When an O vacancy holding two H in amorphous Ga-Zn oxide (Ga:Zn = 2:1) (mean over sites) is calculated with HISS + transition-state theory with r2SCAN prefactors (remark: a learned potential made the glass; not checked against measurements), the log10(k/s⁻¹) of the lowest-barrier metal-to-metal H hop at 100 °C, q = 0 is 1.2, the log10(k/s⁻¹) of the lowest-barrier metal-to-metal H hop at 250 °C, q = 0 is 4.6 and the log10(k/s⁻¹) of the lowest-barrier metal-to-metal H hop at 400 °C, q = 0 is 6.5.
When a Zn atom (bonded to 4 O; 3.86 Å from the defect) at interstitial H (charge -1; as H on metal; nearest metals Zn at 1.7 Å, Zn at 1.7 Å, Zn at 1.8 Å, In at 2.9 Å and Zn at 3.3 Å) in a-In–Ga–Zn–O with cation ratio In:Ga:Zn = 5:1:6 is calculated with r2SCAN (remark: such values missed their lab check; a learned potential made the glass; usually not the lowest form at this charge; includes a lasting rearrangement of the glass), the nuclear quadrupole coupling constant C_Q of ⁶⁷Zn is 27.9 MHz and the quadrupole asymmetry parameter η is 0.65.
We ran r2SCAN on hydrogen in an interstitial position paired with interstitial oxygen (H_i–O_i) in bixbyite Y2O3 (lowest-energy structure taken separately for each charge) (remark: not checked against measurements) and found that its relaxation volume in charge state -1 with the Fermi level at the valence band maximum is 9.4 Å³, its relaxation volume in charge state -1 with the Fermi level at the conduction band minimum is 5.1 Å³, its lower bound over defect orientations of the formation energy change per unit tensile biaxial strain in the (001) plane, charge -1, Fermi level at VBM is -142 meV/%, its (dE_f/dε_∥)_max over orientations, (001) biaxial strain, tension positive, q = -1, EF = E_VBM is -49 meV/%, its dE_f/dε for uniaxial stress ∥ [110] (ε > 0 in tension, q = -1, EF = E_VBM, min. over orientations) is -106 meV/% and its max. dE_f/dε over orientations (uniaxial stress ∥ [110], tensile ε > 0, q = -1, EF = E_VBM) is -8 meV/%.
We ran harmonic transition-state theory on RPBE//rev-vdW-DF2 on RhCl(PF3)2(a) → RhCl(PF3)(a) + PF3(a), RhAl(110), Al/Rh termination (remark: it probably has a faster way to split; only an estimate, as no saddle converged) and found that its log10(kf/s⁻¹) at 200 °C is 7.7, its log10(kf/s⁻¹) at 300 °C is 8.8, its log10(kf/s⁻¹) at 400 °C is 9.5, its log10(k_rev/s⁻¹) at 300 °C, per site at unit coverages is 0.4 and its log10 of the fraction of gas-phase collisions with the surface that lead to reaction at 300 °C is 0.0.
When tin at the selenium position (Sn_Se) in cristobalite-like GeSe2 [I-42d] is calculated with r2SCAN+rVV10 with HSE06 band edges, the ZPL of the conduction-band-to-defect transition (initial charge state +2) is 1.58 eV, the relaxation energy E_rel (electron capture, initial charge +2) is 0.54 eV, the average phonon energy for electron capture in charge state +2 is 16 meV, the lower bound on the Huang–Rhys factor S for electron capture in charge state +2 is 34.6, the classical electron capture barrier ΔEb (initial charge +2) is 0.50 eV and the emission FWHM at room temperature for electron capture in charge state +2 is 0.40 eV.
We ran transition-state theory on rev-vdW-DF2//r2SCAN+rVV10 on the reaction [C4H10O3Si]H* + MoCl5 → [C4H10O3Si]MoCl4* + HCl at a full inhibitor layer of butyltrihydroxysilane (bound by Si(nBu)(OH)3 → SiC4H11O3* + ½ H2; 5.6 per nm²), less one molecule per cell, on TiN (100), bare (1.78 nm² supercell, gas pressure 10 Pa) (remark: not checked against measurements; the adsorbed precursor is ionized, so this holds only at about one per cell; with estimated vibrations) and found that its log10 of the net rate per site in s⁻¹ at 250 °C, ignoring competing reactions is -10.1, its log10 of the net rate per site in s⁻¹ at 400 °C, ignoring competing reactions is -8.3 and its log10 of the net rate per site in s⁻¹ at 550 °C, ignoring competing reactions is -7.2.
When the etch step H2O2(g) → H2O (near the surface, with no covalent bond to it) + O (on its neighbour Si and the site's own Si), with the surface's Si-Si (the named bond) parted (the first reaction of H2O2 near the Si-Si back bond of (*Si)3SiF) on Si(111) terminated with one H per outermost Si atom (1.15 nm^2 surface supercell) is calculated with transition-state theory on rev-vdW-DF2//r2SCAN+rVV10 (remark: r2SCAN+rVV10 missed its lab check on barriers; another bond may react more easily), the log10 of the reaction rate per free site (s⁻¹) from the gas at 1 Torr and 25 °C is -4.9, the log10 of the reaction rate per free site (s⁻¹) from the gas at 1 Torr and 250 °C is -2.1, the log10 of the reaction rate per free site (s⁻¹) from the gas at 1 Torr and 600 °C is -0.3, the log10 of the rate constant (s⁻¹) from the adsorbed state at 25 °C is 2.0 and the log10 of the rate constant (s⁻¹) from the adsorbed state at 250 °C is 6.1.
We ran PBEsol on r2SCAN+rVV10 geometries on anatase TiO2 with 1 Sr for Ti and 1 O vacancy in 16 formula units (lowest arrangement found, stress-free, space group Pm, the ideal anatase cell's axes a ≤ b) (remark: not checked against measurements) and found that its average titanium Born charge along a is 6.19 e, its avg. Ti Born effective charge (BEC, bb component) is 5.94 e, its average Born effective charge of Ti along the c axis is 5.45 e, its average strontium Born charge along a is 2.86 e, its avg. Sr Born effective charge (BEC, bb component) is 2.24 e and its average Born effective charge of Sr along the c axis is 2.81 e.
When the SiON wet-etch step in which OH⁻ cleaves the Si-O bond of the model cluster Si(NH2)(OH)2-OSiH3 in water (3 additional explicit water molecules, 1 M etchant, associative mechanism) is calculated with DLPNO-CCSD(T)/CBS//B3LYP-D4 plus ωB97M-V/SMD solvation (remark: this method missed its lab check), the effective activation Gibbs energy at 25 °C (maximum rise above the lowest preceding minimum, reactants included) is 47.1 kJ mol⁻¹ and the decadic logarithm of the Eyring–Polanyi rate per bond in s⁻¹ at 25 °C with etchant at 1 mol dm⁻³ is 4.5.
When a Ga atom (neighbours O at 1.83, 1.84 and 1.97 Å; H at 1.61 Å; nearest metal Zn at 2.93 Å; 1.61 Å from the defect) at an O vacancy holding one H (charge 0; as H on metal; the missing O was bonded to 1 In, 1 Ga and 2 Zn; nearest metals Ga at 1.8 Å, Zn at 2.3 Å, In at 2.5 Å, Zn at 2.5 Å and Ga at 3.4 Å) in amorphous In-Ga-Zn oxide (In:Ga:Zn = 1:1:2) is calculated with LAK on r2SCAN geometries (remark: not checked against measurements; a learned potential made the glass; the isotropic part lacks core polarization; this form is never the stable one in HSE06), the ⁶⁹Ga isotropic HFC constant is 360 MHz, the ⁶⁹Ga hyperfine tensor principal component with the smallest absolute value is 342 MHz, the principal value of A(⁶⁹Ga) with the second-largest magnitude is 343 MHz and the largest-magnitude ⁶⁹Ga A-tensor principal component is 394 MHz.
We ran TASK on r2SCAN+rVV10 geometries on 2H-MoS2 (P63/mmc) with As on 2.08% of the S sites (7.7×10²⁰ cm⁻³) (bulk layered crystal, periodic array of neutral dopants, at the undoped r2SCAN+rVV10 lattice, no spin-orbit coupling) (remark: the same calculation in HSE06 missed its lab check; the band edge that is followed isn't the host's outermost in this method) and found that its calculated change in Eg with doping (host-like valence edge to host-like conduction edge) is -0.074 eV.
We ran PBEsol ΔSCF on r2SCAN+rVV10 geometries on a C atom (in CH3; bonded to 3 H, and to O of the surface) of reacted AlMe2Cl (split into CH3AlCl (on Ir and O) and CH3 (on O)) on (2×2)-O_fcc/Ir(111) at θ_O = 0.25 (0.98 nm⁻² coverage) (remark: its lab check passed, but had no case like this; other products may be lower) and found that its binding energy Eb of the carbon 1s level with respect to the Fermi energy after calibration to one experimental line is 285.38 eV.